Calculated properties

Crystal  Case  Theory  Remark  C-13 isotropic hyperfine constant (A_iso) on the maximum-spin atom, charge state +1 [MHz]
C vacancy with 4 N in place of 4 Si beside it near the interface of SiO2 on the polar faces of 4H-SiC  3.8 Å into the 4H-SiC from its (0001) silicon-face interface with SiO2 (interface 1)  HSE06  one site in one model; this method missed its lab check  150.8